crystal & symmetry & theory & bulk modulus B0 [GPa] & measured \\
\hline
rock-salt TiN & Fm-3m & PBEsol & 301 & bulk modulus 325 GPa (cubic) \\
rutile SnO2 & P42/mnm & rigid-ion Morse (force field) & 214 & bulk modulus 205 GPa \\
Ti & Fm-3m & PBEsol & 117 & Ti (P63/mmc): bulk modulus 109.4 GPa (isothermal, piston-cylinder compression) \\
In2Ga2SbAs3 & R3m & PET-OMat-S (machine-learned potential) & 47 & - \\
In2PAs & Pmn21 & GFN1-xTB (tight binding) & 60 & - \\
rock-salt indium(III) phosphide & Fm-3m & GFN1-xTB (tight binding) & 100 & bulk modulus 130 GPa (NaCl, high-pressure phase, extrapolated to zero pressure, ADXD) \\
ordered Cd0.2Zn0.8S0.8Se0.2 & R3m & Stillinger-Weber (force field) & 81 & - \\
LuInN2 & P4/mmm & MACE-MPA-0 (machine-learned potential) & 179 & - \\
fluorite-type strontium bromide & - & PBE & 28 & - \\
Al3Ni & Pm-3m & PBEsol & 131 & - \\
ordered InP0.75Sb0.25 & P3m1 & PET-OMat-S (machine-learned potential) & 49 & - \\
MnFeCo6 & Fm-3m & SevenNet-l3i5 (machine-learned potential) & 141 & - \\
CrMoN2 & Cc & SevenNet-l3i5 (machine-learned potential) & 312 & - \\
lutetium scandate & C2/m & MACE-MPA-0 (machine-learned potential) & 141 & - \\
NaBiSe2 & R-3m & r2SCAN & 38 & - \\
ordered Ga0.5Al0.5P & R3m & PBE & 80 & - \\